DFT results

Q: What does GGA-PBEsol give for an iodine dopant on a sulfur site (I_S) in chalcopyrite copper indium disulfide (No. 122) (1 of 16 replaced)?
A: The ΔE_sub is 1.40 eV.